Q: What does GGA-PBEsol give for RbO3Br (R3m)?
A: The lowest optical phonon frequency at Γ (imaginary shown as negative) is 74.79 cm⁻¹.

Q: What does revPBE give for Cu3Au-type ZrIr3?
A: The lowest optical phonon frequency at Γ (imaginary shown as negative) is 136.5 cm⁻¹.

Q: What does PET-OMAD-S (machine-learned potential) give for SnN3 (R-3m)?
A: The lowest optical phonon frequency at Γ (imaginary shown as negative) is 102.0 cm⁻¹.

Task: estimate the MACE-MPA-0 (machine-learned potential) result for NiRuAl (P3m1).
Answer: lowest optical phonon frequency at Γ (imaginary shown as negative) 116.9 cm⁻¹

Q: What does r²SCAN give for trigonal Nb4Al2CN (P-3m1)?
A: The lowest optical phonon frequency at Γ (imaginary shown as negative) is 85.69 cm⁻¹.

Task: estimate the EAM (force field) result for monoclinic TiMo3 (P2/m).
Answer: lowest optical phonon frequency at Γ (imaginary shown as negative) 139.4 cm⁻¹

Q: What does PET-OMAD-S (machine-learned potential) give for rhombohedral NaYS2 (sodium yttrium sulfide) (R-3m) (constrained to the NaInS2 lattice)?
A: The lowest optical phonon frequency at Γ (imaginary shown as negative) is 141.9 cm⁻¹.

Task: estimate the PET-OMAD-S (machine-learned potential) result for alpha-germanium telluride (biaxial ε_∥ = -1%, (0001) plane).
Answer: lowest optical phonon frequency at Γ (imaginary shown as negative) 85.64 cm⁻¹